First-principles data

clean W(110), C atom (in C5MoO5; bonded to O and Mo, and to 3 W of the surface; C-O 1.39 Å, C-Mo 2.22 Å, C-surface W 2.12 to 2.23 Å) of the adsorbed product of the step Mo(CO)6 → Mo(CO)5* + CO*, coverage = 0.88/nm2 by RPBE ΔSCF on r2SCAN+rVV10 geometries (remark: its lab check passed, but had no case like this; the product may have lower forms) => C 1s core-level binding energy (CLBE, Fermi-level reference, aligned to one measured peak) 284.27 eV